First-principles data

[SCAN+rVV10] Zn2PtAg (P4/mmm, tetragonal) (remark: doubtful): avg. Fermi velocity v_F = 11.46 10⁵ m/s
[PBEsol] Sr2PtAl (R3m), -1% uniaxial strain along [11-20]: DOS near E_F (about ±0.2 eV) = 0.823 states/eV per atom, avg. Fermi velocity v_F = 4.076 10⁵ m/s, strain energy per atom = 0.207 meV/atom, axial stress under uniaxial loading (tensile positive) = -0.222 GPa